Calculated properties

NaInS2 in P3m1 by PET-OMat-S (machine-learned potential) => formation energy from the elements -0.82 eV/atom
CaLaInSn in F-43m by GGA-PBEsol => formation energy from the elements -0.61 eV/atom
NbW2C2N in Amm2 by GGA-PBEsol => formation energy from the elements -0.52 eV/atom
TiTaNbRu₃ in P4mm, tetragonal by HSE (remark: doubtful: it includes the strain energy of another functional's geometry) => formation energy from the elements -0.62 eV/atom
Ga₅Al₂As₄Sb₃ in R3m, rhombohedral by GGA-PBEsol => formation energy from the elements -0.21 eV/atom
La₂PTe in P4/mmm, tetragonal by RPA@r2SCAN => formation energy from the elements -1.64 eV/atom
Cu3V2O8 in P-1 by optB86b-vdW (remark: doubtful: it includes the strain energy of another functional's geometry) => formation energy from the elements -1.61 eV/atom
In₃Al₄As₇ in R3m, rhombohedral by r2SCAN+D3(BJ)-ATM => formation energy from the elements -0.48 eV/atom
Hg5STe4 in Imm2 by PBEsol+D3 (remark: doubtful: it includes the strain energy of another functional's geometry) => formation energy from the elements -0.10 eV/atom
Zr₂VC₃ in I4/mmm, tetragonal by r²SCAN => formation energy from the elements -0.73 eV/atom
CsRb4I5 in Immm by optB88-vdW (remark: doubtful: it includes the strain energy of another functional's geometry) => formation energy from the elements -1.85 eV/atom
InAl₃As₃Bi in P3m1, trigonal by r²SCAN => formation energy from the elements -0.35 eV/atom